Relaxed structures from a DFT study of Si on As's site next to a vacancy of B in BAs (F-43m)

They can include metastable forms and reference structures, such as a clean host or a free molecule. Learned potentials proposed many of the starting structures, and made any amorphous part.

A periodic cell (As127B127Si, net moment 2 μB), relaxed in DD-r2SCAN (10.7% exact exchange):
255
Lattice="-9.5469 9.5469 9.5469 9.5469 -9.5469 9.5469 9.5469 9.5469 -9.5469" pbc="T T T"
B 9.545 9.546 -9.546
As 8.354 8.352 -8.351
B 9.547 7.158 -7.158
B 7.159 9.546 -7.16
As 8.353 5.969 -5.961
As 5.967 8.353 -5.964
B 4.769 4.772 -4.77
B 9.543 4.777 -4.773
B 14.318 4.773 -4.775
B 7.161 7.163 -4.77
B 11.932 7.159 -4.774
B 4.772 9.547 -4.773
As 3.577 3.58 -3.577
As 8.351 3.581 -3.581
As 5.966 5.967 -3.58
As 10.742 5.969 -3.577
As 3.579 8.353 -3.58
As 8.353 8.355 -3.577
As 5.967 10.74 -3.58
As 3.581 13.127 -3.581
B 4.77 2.388 -2.384
B 9.544 2.388 -2.389
B 2.384 4.773 -2.385
B 7.159 4.774 -2.386
B 11.931 4.773 -2.388
B 4.772 7.161 -2.385
B 9.545 7.163 -2.383
B 2.385 9.547 -2.385
B 7.159 9.549 -2.385
B 4.775 11.935 -2.389
B 2.388 14.319 -2.389
As 3.578 1.193 -1.191
As 8.353 1.194 -1.194
As 17.899 1.193 -1.193
As 1.191 3.58 -1.192
As 5.965 3.58 -1.192
As 10.738 3.579 -1.194
As 15.511 3.58 -1.195
As 3.579 5.967 -1.192
As 8.352 5.967 -1.192
As 1.195 8.351 -1.195
As 5.966 8.354 -1.192
As 3.581 10.738 -1.195
As 1.198 13.127 -1.195
B 4.774 0.002 0.001
B 9.546 0 -0.001
B 14.32 -0.002 0
B 2.385 2.387 0.002
B 7.159 2.387 0
B 11.932 2.386 -0.001
B 16.705 2.386 0
B -0.002 4.774 0.001
B 4.772 4.774 0.001
B 9.545 4.773 0
B 14.319 4.773 0
B 2.384 7.162 0.001
B 7.158 7.161 0.001
B 11.931 7.159 0.001
B 4.771 9.549 0.001
B 2.385 11.936 -0.003
B 0.022 14.292 0.028
As 3.581 -1.192 1.194
As 8.353 -1.193 1.193
As 1.192 1.193 1.194
As 5.967 1.194 1.194
As 10.74 1.192 1.193
As 15.513 1.193 1.193
As -1.195 3.58 1.194
As 3.579 3.581 1.195
As 8.352 3.58 1.193
As 13.125 3.579 1.193
As 1.191 5.968 1.194
As 5.964 5.969 1.194
As 10.738 5.966 1.194
As 3.573 8.359 1.191
As 8.352 8.354 1.195
As 5.965 10.741 1.194
As 1.175 10.758 1.179
As 3.577 13.128 1.193
As 1.197 15.516 1.194
B 4.775 -2.384 2.386
B 9.546 -2.387 2.387
B 14.323 -2.391 2.393
B 2.386 0 2.388
B 7.16 0.001 2.387
B 11.935 -0.002 2.387
B -0.001 2.387 2.388
B 4.772 2.387 2.388
B 9.546 2.386 2.387
B 14.319 2.386 2.387
B -2.388 4.774 2.387
B 2.385 4.775 2.388
B 7.158 4.774 2.388
B 11.932 4.772 2.387
B -0.003 7.163 2.386
B 4.769 7.163 2.388
B 9.545 7.16 2.388
B 7.158 9.547 2.388
B 2.367 9.565 2.38
B 4.77 11.935 2.386
B -2.36 14.292 2.411
B 2.385 14.324 2.385
As 3.581 -3.578 3.583
As 8.353 -3.581 3.579
As 13.126 -3.582 3.583
As 1.192 -1.194 3.581
As 5.967 -1.193 3.581
As 10.739 -1.194 3.58
As -1.194 1.193 3.58
As 3.579 1.194 3.581
As 8.353 1.194 3.581
As 13.126 1.193 3.58
As -3.58 3.58 3.579
As 1.193 3.581 3.582
As 5.966 3.581 3.581
As 10.739 3.58 3.581
As -1.194 5.968 3.58
As 3.578 5.969 3.581
As 8.352 5.967 3.581
As 13.125 5.965 3.581
As -3.583 8.351 3.583
As 1.187 8.362 3.575
As 5.963 8.355 3.581
As 3.571 10.745 3.575
As 8.351 10.739 3.582
As -1.209 10.758 3.563
As -3.584 13.127 3.586
As 1.175 13.142 3.564
As 5.965 13.126 3.58
B 9.545 -4.775 4.773
B 7.159 -2.388 4.772
B 11.932 -2.387 4.774
B -0.001 0 4.774
B 4.772 0 4.773
B 9.546 -0.001 4.774
B -2.387 2.387 4.773
B 2.388 2.386 4.776
B 7.159 2.387 4.775
B 11.933 2.386 4.774
B -4.773 4.773 4.772
B -0.001 4.775 4.774
B 4.773 4.774 4.775
B 9.545 4.773 4.775
B -2.387 7.162 4.772
B 2.382 7.165 4.771
B 7.158 7.16 4.775
B -4.774 9.547 4.773
B 9.546 9.545 4.776
B -0.008 9.565 4.756
B 4.767 9.55 4.771
B -2.391 11.936 4.773
B 2.367 11.941 4.756
B 7.158 11.933 4.774
As 8.352 -5.968 5.967
As 5.966 -3.581 5.967
As 10.74 -3.582 5.966
As 3.579 -1.193 5.968
As 8.353 -1.196 5.966
As 1.192 1.194 5.968
As 5.967 1.191 5.967
As 10.739 1.193 5.968
As -1.194 3.581 5.967
As 3.583 3.581 5.971
As 8.354 3.578 5.969
As -3.581 5.967 5.967
As 1.193 5.969 5.966
As 5.967 5.966 5.97
As 10.741 5.965 5.967
As 8.351 8.35 5.971
As -5.968 8.353 5.968
As -1.198 8.36 5.961
As 3.577 8.355 5.965
As -3.583 10.738 5.97
As 1.187 10.745 5.959
As 5.963 10.74 5.966
As 3.573 13.13 5.962
B 9.545 -7.161 7.161
B 7.159 -4.774 7.16
B 4.772 -2.388 7.16
B 9.545 -2.389 7.158
B 2.385 0 7.161
B 7.161 -0.003 7.158
B -0.001 2.387 7.161
B 4.776 2.381 7.165
B 9.547 2.386 7.163
B -2.387 4.774 7.16
B 2.387 4.774 7.161
B 7.163 4.77 7.166
B -4.774 7.161 7.16
B 0 7.163 7.157
B 4.772 7.16 7.161
B 9.551 7.156 7.164
B -7.161 9.547 7.161
B -2.387 9.549 7.159
B 7.158 9.545 7.161
B 2.382 9.55 7.156
B 4.769 11.933 7.158
As 3.579 -3.581 8.354
As 8.352 -3.581 8.354
As 1.193 -1.193 8.356
As 5.966 -1.193 8.354
As -1.194 1.194 8.355
As 3.579 1.191 8.356
As 8.353 1.188 8.352
As -3.581 3.581 8.354
As 1.193 3.581 8.354
As 5.975 3.577 8.364
As -5.968 5.967 8.354
As -1.195 5.969 8.352
As 3.582 5.966 8.355
As 8.356 5.957 8.363
As -8.353 8.353 8.356
As -3.581 8.354 8.354
As 1.193 8.355 8.352
As 5.967 8.351 8.355
As 3.578 10.74 8.352
B 7.159 -2.387 9.547
B -0.002 0.001 9.549
B 4.77 -0.003 9.549
B 9.543 0 9.544
B -2.388 2.387 9.548
B 2.386 2.387 9.547
B -4.774 4.774 9.547
B 0 4.774 9.547
B -7.159 7.163 9.549
B -2.387 7.161 9.547
B 2.387 7.16 9.547
B 7.187 2.363 9.575
B 4.778 4.77 9.551
B 7.163 7.155 9.551
Si 8.241 3.692 10.629
As 5.965 -3.581 10.74
As 3.577 -1.196 10.741
As 8.351 -1.192 10.74
As 1.193 1.194 10.741
As 5.963 1.188 10.741
As -1.195 3.58 10.74
As 3.581 3.578 10.743
As -3.581 5.967 10.74
As 1.193 5.967 10.74
As 5.975 5.957 10.744
As 3.583 8.35 10.74
B 4.77 -2.389 11.933
B 2.385 -0.001 11.935
B 7.156 0 11.932
B -0.001 2.386 11.935
B 4.774 2.385 11.935
B -2.388 4.773 11.934
B 2.386 4.773 11.934
As 1.192 -1.194 13.128
As 3.579 1.193 13.128
As 1.193 3.58 13.127
B 2.386 -2.387 14.32
B 2.385 2.386 14.321
As 1.192 1.193 15.515

A periodic cell (As127B127Si, charge -1, net moment 1 μB), relaxed in DD-r2SCAN (10.7% exact exchange):
255
Lattice="-9.5469 9.5469 9.5469 9.5469 -9.5469 9.5469 9.5469 9.5469 -9.5469" pbc="T T T"
B 7.162 9.544 -7.161
As 5.968 8.35 -5.968
As 10.735 8.345 -5.969
B 11.923 7.144 -4.776
B 7.16 7.156 -4.777
B 9.548 9.543 -4.773
As 3.584 3.578 -3.578
As 8.336 3.574 -3.565
As 10.728 5.946 -3.589
As 5.968 5.963 -3.579
As 8.352 8.349 -3.581
As 5.973 10.739 -3.588
B 4.762 2.381 -2.371
B 9.544 2.384 -2.38
B 2.387 4.773 -2.387
B 7.155 4.771 -2.374
B 11.927 4.768 -2.389
B 4.773 7.159 -2.388
B 9.543 7.153 -2.388
B 7.16 9.545 -2.388
B 4.782 11.932 -2.401
As 3.571 1.193 -1.184
As 8.35 1.191 -1.188
As 13.126 1.19 -1.188
As 17.899 1.193 -1.194
As 1.191 3.582 -1.192
As 5.959 3.579 -1.185
As 10.737 3.577 -1.19
As 15.509 3.582 -1.196
As 3.577 5.969 -1.192
As 8.349 5.966 -1.188
As 13.125 5.966 -1.195
As 10.742 8.349 -1.195
As 1.193 8.365 -1.192
As 5.964 8.354 -1.193
As 3.589 10.742 -1.213
As 8.353 10.739 -1.194
As 5.966 13.125 -1.197
As 3.578 15.512 -1.196
B 4.768 -0.004 0.005
B 9.545 -0.003 0.005
B 14.322 -0.001 0.002
B 2.379 2.386 0.006
B 7.157 2.385 0.005
B 11.934 2.388 0.003
B -0.001 4.778 0
B 4.768 4.774 0.004
B 9.547 4.775 0.003
B 2.383 7.167 -0.001
B 7.158 7.162 0.003
B 4.768 9.549 -0.004
B 0.015 9.575 0.009
B 2.402 11.928 -0.031
B 7.157 11.932 0
B 4.771 14.315 -0.002
B 2.381 16.705 -0.002
As 8.351 -1.198 1.196
As 1.189 1.191 1.196
As 5.962 1.191 1.196
As 10.74 1.192 1.195
As 15.515 1.192 1.194
As 3.574 3.581 1.197
As 8.351 3.581 1.195
As 13.129 3.583 1.195
As 1.189 5.975 1.196
As 5.961 5.97 1.194
As 10.742 5.97 1.195
As -1.18 8.387 1.209
As 3.566 8.367 1.192
As 8.352 8.356 1.194
As 5.96 10.741 1.193
As 1.19 10.816 1.182
As -1.115 13.124 1.183
As 3.572 13.121 1.18
As 1.186 15.506 1.18
As -1.194 17.895 1.193
B 2.382 -0.005 2.389
B 7.152 -0.007 2.388
B 11.935 -0.003 2.387
B -0.002 2.387 2.387
B 4.769 2.386 2.388
B 9.545 2.385 2.387
B 14.323 2.388 2.386
B -2.384 4.779 2.387
B 2.382 4.777 2.387
B 7.157 4.775 2.387
B 11.937 4.778 2.388
B 0.001 7.173 2.391
B 4.766 7.166 2.385
B 9.547 7.163 2.386
B 7.157 9.549 2.386
B -2.332 9.602 2.428
B 2.364 9.573 2.38
B 4.762 11.932 2.384
B -2.36 14.298 2.379
B 2.323 14.258 2.364
B -0.002 16.696 2.384
As 5.954 -1.205 3.581
As 10.741 -1.197 3.58
As -1.192 1.191 3.579
As 3.576 1.191 3.581
As 8.349 1.189 3.58
As 13.128 1.193 3.578
As -3.577 3.583 3.578
As 1.191 3.582 3.581
As 5.963 3.581 3.58
As 10.741 3.581 3.579
As -1.193 5.975 3.582
As 3.573 5.973 3.58
As 8.352 5.969 3.578
As -3.554 8.38 3.584
As 1.178 8.376 3.587
As 5.962 8.355 3.578
As 3.568 10.737 3.58
As -1.096 10.836 3.623
As -3.557 13.112 3.587
As 5.958 13.123 3.578
As -1.197 15.503 3.579
As 3.547 15.482 3.572
Si 1.233 13.168 3.671
B 9.546 -4.775 4.774
B 7.155 -2.391 4.773
B 11.936 -2.391 4.771
B 4.768 -0.005 4.774
B 9.546 -0.003 4.771
B 14.322 -0.002 4.77
B -2.382 2.386 4.769
B 2.385 2.387 4.774
B 7.157 2.386 4.771
B 11.934 2.386 4.77
B -4.771 4.775 4.771
B -0.001 4.777 4.774
B 4.769 4.777 4.771
B 9.546 4.775 4.77
B -2.385 7.165 4.781
B 2.378 7.17 4.771
B 7.158 7.163 4.77
B -4.769 9.549 4.781
B -0.029 9.54 4.809
B 4.768 9.547 4.77
B -2.393 11.905 4.808
B 2.345 11.905 4.754
B 7.156 11.935 4.774
B -4.764 14.312 4.77
B -0.03 14.28 4.754
B 4.757 14.31 4.771
As 8.351 -5.966 5.968
As 5.957 -3.584 5.965
As 10.74 -3.58 5.967
As 3.575 -1.202 5.965
As 8.351 -1.195 5.966
As 13.128 -1.196 5.963
As 1.194 1.191 5.968
As 5.965 1.191 5.966
As 10.74 1.193 5.962
As -1.192 3.581 5.966
As 3.58 3.581 5.967
As 8.353 3.58 5.962
As 13.131 3.581 5.96
As -3.579 5.969 5.967
As 1.19 5.971 5.969
As 5.964 5.968 5.963
As 10.741 5.972 5.959
As -1.194 8.344 5.988
As -5.966 8.355 5.967
As 3.575 8.356 5.968
As 8.352 8.36 5.959
As -3.59 10.74 5.987
As 1.187 10.723 5.982
As 5.962 10.739 5.965
As 3.559 13.115 5.958
B 11.935 4.776 7.148
B 9.544 7.17 7.146
B 9.546 -7.159 7.16
B 7.157 -4.77 7.162
B 4.773 -2.386 7.163
B 9.548 -2.383 7.16
B 2.39 -0.002 7.162
B 7.163 0.004 7.16
B 11.936 0 7.154
B 0 2.386 7.16
B 4.776 2.389 7.16
B 9.549 2.389 7.154
B -2.387 4.772 7.161
B 2.386 4.774 7.16
B 7.159 4.776 7.154
B -0.006 7.149 7.176
B -4.775 7.159 7.162
B 4.771 7.16 7.159
B -7.162 9.548 7.161
B -2.393 9.541 7.171
B 2.384 9.543 7.173
B 7.158 9.548 7.158
B 4.765 11.93 7.158
As 10.746 3.587 8.338
As 8.354 5.977 8.333
As 10.738 8.354 8.349
As 8.353 -3.571 8.357
As 5.972 -1.188 8.357
As 3.588 1.193 8.357
As 8.358 1.199 8.353
As 1.195 3.579 8.355
As 5.978 3.581 8.355
As -1.195 5.958 8.363
As 3.582 5.964 8.355
As 1.192 8.346 8.362
As -3.584 8.35 8.36
As 5.966 8.352 8.353
B 7.158 -7.159 9.546
B 4.776 -4.768 9.549
B 2.392 -2.384 9.549
B 0 -0.001 9.546
B 2.391 2.387 9.548
B 4.78 4.77 9.546
B 9.54 4.79 9.515
B 7.162 7.155 9.543
B 9.544 9.545 9.547
B 7.171 -2.368 9.558
B 4.792 0.011 9.558
B 7.189 2.404 9.556
B -0.001 4.767 9.553
B -2.391 7.155 9.552
B 2.387 7.155 9.551
As 8.352 -5.964 10.739
As 5.972 -3.569 10.742
As 3.591 -1.187 10.742
As 1.196 1.193 10.739
As -1.196 3.576 10.743
As 3.588 3.577 10.743
As -3.586 5.96 10.74
As 1.194 5.961 10.744
As 5.98 5.953 10.739
As -5.974 8.348 10.74
As 3.583 8.348 10.741
As 6 1.207 10.755
B 4.787 -2.373 11.941
B 2.392 0.003 11.934
B 0 2.385 11.934
B 4.786 2.389 11.937
B -2.392 4.769 11.936
B 2.39 4.769 11.934
B -4.791 7.143 11.932
B -0.001 7.156 11.935
B 4.779 7.153 11.932
As 3.587 -3.572 13.126
As 1.195 -1.189 13.125
As -1.196 1.196 13.126
As 3.588 1.195 13.128
As 1.195 3.578 13.128
As -1.197 5.963 13.128
As 3.586 5.961 13.127
B 2.388 -2.383 14.318
B -0.001 0.005 14.316
B 2.39 2.386 14.321
As 1.194 1.195 15.513

A periodic cell (As127B127Si, charge -2), relaxed in DD-r2SCAN (10.7% exact exchange):
255
Lattice="-9.5469 9.5469 9.5469 9.5469 -9.5469 9.5469 9.5469 9.5469 -9.5469" pbc="T T T"
As 8.351 8.352 -8.352
B 9.545 7.16 -7.158
As 8.351 5.967 -5.964
As 8.35 10.737 -5.963
B 9.547 4.775 -4.772
B 7.156 7.161 -4.767
B 4.773 9.544 -4.767
As 8.351 3.583 -3.579
As 13.128 3.579 -3.579
As 5.954 5.962 -3.584
As 10.74 5.971 -3.576
As 8.353 8.358 -3.569
As 5.971 10.74 -3.569
As 3.584 13.127 -3.576
B 9.545 2.389 -2.387
B 14.307 2.379 -2.374
B 7.156 4.779 -2.386
B 11.934 4.772 -2.388
B 4.776 7.163 -2.384
B 9.554 7.169 -2.377
B 2.392 9.544 -2.386
B 7.175 9.562 -2.364
B 4.782 11.941 -2.377
As 8.351 1.194 -1.194
As 13.118 1.193 -1.185
As 5.956 3.582 -1.203
As 10.738 3.582 -1.192
As 15.508 3.577 -1.191
As 3.575 5.962 -1.205
As 8.353 5.978 -1.188
As 5.975 8.362 -1.185
As 3.591 10.74 -1.188
As 1.195 13.126 -1.192
As 1.19 17.895 -1.191
B 4.769 0.004 -0.002
B 9.544 0 0
B 14.316 -0.002 0.004
B 19.091 -0.001 0
B 2.385 2.389 -0.003
B 7.154 2.389 -0.005
B 11.927 2.386 0.006
B 16.706 2.384 0
B 0.002 4.772 -0.003
B 4.773 4.779 -0.003
B 9.546 4.778 0.001
B 14.32 4.77 0.001
B 2.392 7.161 -0.003
B 7.175 7.182 0.016
B 4.795 9.562 0.016
B 2.391 11.933 0.001
B -0.002 14.314 0.006
B 2.383 16.707 0.001
As 3.571 -1.185 1.194
As 1.19 1.196 1.193
As 5.965 1.194 1.192
As 10.736 1.192 1.196
As 15.512 1.192 1.195
As -1.191 3.577 1.193
As 3.58 3.583 1.191
As 8.35 3.584 1.191
As 13.124 3.58 1.196
As 1.196 5.967 1.191
As 5.971 5.978 1.194
As 10.739 5.974 1.195
As -1.193 8.352 1.192
As 3.591 8.358 1.194
As 8.374 8.393 1.214
As 1.196 10.737 1.191
As 6.006 10.761 1.214
As -1.195 13.124 1.196
As 3.587 13.127 1.195
As 1.193 15.511 1.196
B 4.76 -2.374 2.38
B 2.38 0.006 2.386
B 7.159 0 2.384
B 11.932 -0.003 2.39
B 16.701 -0.006 2.39
B -0.002 2.385 2.388
B 4.772 2.389 2.386
B 9.545 2.387 2.385
B 14.319 2.386 2.389
B -2.381 4.767 2.386
B 2.388 4.775 2.388
B 7.16 4.778 2.387
B 11.932 4.776 2.387
B 0.002 7.16 2.386
B 4.782 7.169 2.395
B 9.551 7.171 2.392
B 2.391 9.548 2.387
B 7.208 9.595 2.433
B 0 11.932 2.385
B 4.784 11.939 2.392
B -2.39 14.319 2.39
B 2.388 14.319 2.387
As 3.581 -3.58 3.58
As 1.191 -1.192 3.583
As 5.961 -1.192 3.577
As 10.735 -1.201 3.576
As 15.503 -1.204 3.582
As 3.577 1.196 3.581
As 8.355 1.192 3.577
As 13.127 1.191 3.583
As -3.579 3.579 3.583
As 1.193 3.58 3.582
As 5.968 3.582 3.579
As 10.74 3.582 3.58
As -1.191 5.964 3.581
As 3.584 5.971 3.58
As 8.355 5.974 3.58
As -3.579 8.348 3.577
As 1.195 8.355 3.579
As 5.987 8.374 3.583
As -1.195 10.743 3.577
As 3.587 10.742 3.58
As 1.194 13.127 3.58
B 2.387 -2.388 4.773
B 7.158 -2.384 4.768
B 11.923 -2.407 4.764
B -0.001 0.001 4.779
B 4.773 0.001 4.771
B 9.549 -0.003 4.772
B -2.387 2.386 4.779
B 2.385 2.386 4.776
B 7.165 2.386 4.768
B 11.935 2.388 4.775
B -0.001 4.772 4.776
B 4.772 4.772 4.775
B 9.546 4.776 4.773
B -2.386 7.16 4.771
B 2.385 7.159 4.775
B 7.159 7.161 4.78
B 4.774 9.546 4.78
B 9.516 9.533 4.797
B -0.002 9.553 4.768
B -2.39 11.936 4.772
B 2.388 11.933 4.773
B 7.146 11.903 4.797
As 10.719 -3.618 5.929
As 5.967 -3.582 5.965
As 3.579 -1.194 5.967
As 8.352 -1.197 5.963
As 13.122 -1.205 5.962
As 1.192 1.195 5.974
As 5.974 1.193 5.958
As 10.743 1.191 5.967
As -1.192 3.58 5.974
As 3.58 3.579 5.969
As 8.356 3.58 5.965
As -3.581 5.967 5.967
As 1.192 5.967 5.969
As 5.966 5.966 5.967
As 10.739 5.969 5.968
As 8.355 8.34 5.981
As -1.194 8.361 5.958
As 3.579 8.353 5.967
As -3.584 10.739 5.963
As 1.193 10.743 5.965
As 5.953 10.742 5.981
B 11.923 -4.783 7.14
B 9.546 -2.404 7.144
B 4.786 2.379 7.148
B -0.008 7.173 7.148
B -4.791 11.933 7.144
B 7.158 -4.779 7.163
B 4.775 -2.39 7.158
B 2.392 -0.001 7.162
B 7.164 -0.002 7.157
B 0.005 2.392 7.171
B 9.548 2.386 7.16
B -2.388 4.779 7.162
B 2.381 4.768 7.166
B 7.161 4.77 7.161
B 11.932 4.775 7.159
B 9.539 7.147 7.173
B -4.777 7.162 7.158
B 4.77 7.157 7.163
B 2.383 9.548 7.161
B 7.154 9.541 7.163
B -2.39 9.551 7.157
As 10.735 -5.972 8.346
As 10.742 -1.204 8.344
As 3.593 1.195 8.341
As 5.968 3.577 8.349
As -1.192 5.98 8.341
As 1.19 8.355 8.349
As 3.579 -3.58 8.354
As 8.352 -3.585 8.35
As 1.195 -1.173 8.375
As 5.969 -1.196 8.352
As -1.173 1.214 8.393
As 8.354 1.192 8.353
As -3.56 3.582 8.375
As 1.192 3.579 8.371
As -5.968 5.967 8.354
As 3.577 5.964 8.355
As 8.353 5.958 8.362
As -3.583 8.357 8.352
As 5.964 8.351 8.357
As -5.972 10.739 8.35
As 8.351 10.738 8.351
B 2.392 -2.386 9.547
B 7.164 -2.39 9.545
B 4.776 -0.006 9.541
B 9.549 -0.006 9.542
B 2.409 2.356 9.533
B 7.16 2.384 9.547
B -4.773 4.779 9.547
B -0.031 4.796 9.533
B 4.776 4.768 9.545
B -2.393 7.163 9.541
B 2.38 7.163 9.545
B 0.045 0.048 9.596
B -2.339 2.432 9.596
B 7.157 7.157 9.551
As 5.974 -3.589 10.741
As 3.593 -1.207 10.742
As 5.963 1.191 10.738
As 3.576 3.572 10.721
As -3.594 5.98 10.742
As 1.184 5.963 10.721
As 5.963 5.962 10.739
As -1.196 8.35 10.738
As 3.575 8.35 10.739
As 1.229 1.279 10.827
As -1.108 3.616 10.827
B 4.786 -2.399 11.927
B 2.409 -0.014 11.903
B 7.16 -0.001 11.931
B 4.765 2.383 11.93
B 2.324 4.711 11.9
B -2.401 4.796 11.903
B 4.756 7.143 11.933
B -0.005 7.152 11.93
As 3.58 -3.578 13.126
As 1.192 -1.176 13.127
As 3.576 1.174 13.119
As -3.563 3.579 13.127
Si 1.17 3.558 13.105
As 5.958 3.575 13.123
As 3.542 5.929 13.107
As -1.213 5.963 13.119
As -1.108 1.279 13.163
B 4.772 -4.772 14.32
B 2.381 -2.381 14.315
B 4.776 -0.002 14.315
B 2.324 2.353 14.258
B -0.035 4.711 14.258
B -4.769 4.768 14.315
B 4.753 4.764 14.311
As 3.577 -1.192 15.512
As 1.184 1.174 15.511
As -1.213 3.572 15.511
As 3.542 3.56 15.476
B 2.38 -0.002 16.71
B -0.005 2.383 16.699
